Within PBEsol, the band of the antisymmetric Si-C stretch of CH3 bonded to Si (mixed with the rock of CH3 bonded to Si; motion of the slab's own bonds; 2 modes per cell) at the reacting site after the step O-H* + SiMe3Cl → O-SiMe3* + HCl on SiO$_{2}$ (amorphous, surface OH: 4.1 nm⁻²) (slab model with a cell area of 1.5 nm²) (remark: such values missed their lab check in r2SCAN+rVV10; one small patch, and a learned potential made the glass; the product may have lower forms; less sure, as it couples to atoms that were held) is found to have an intensity-weighted band centre (harmonic) of 668 cm^-1.
Within r2SCAN+rVV10, the band of the bend of OH bonded to two Hf (the 2nd highest in wavenumber of 4 such; one mode per cell) at the reacting site after the step O-H* + O-HfCl3* → (O)2HfCl2* + HCl (earlier: HfCl4 binds at O-H and loses Cl as HCl; one surface proton had also moved) on hydroxylated (001) surface of monoclinic HfO$_{2}$ with 7.6 bridging OH groups per nm² (slab model with a cell area of 1.1 nm²) (remark: such values missed their lab check in r2SCAN+rVV10; the product may have lower forms) is found to have a harmonic vibrational frequency of 787 cm^-1 and a harmonic vibrational frequency upon H-to-D isotopic substitution of 589 cm^-1.
Within PBEsol, the band of the rock of NH2 bonded to Hf and Si (mixed with the twist of NH2 bonded to Hf and Si; one mode per cell) at the reacting site after the step N-H* + Hf(NEtMe)4 → N-Hf(NEtMe)3* + HNEtMe on Si(100)-(2×1), with one NH2 and one H on each dimer, and every NH2 on the same side of the row (1.2 nm² cell) (remark: the product may have lower forms) is found to have a harmonic vibrational frequency of 469 cm^-1.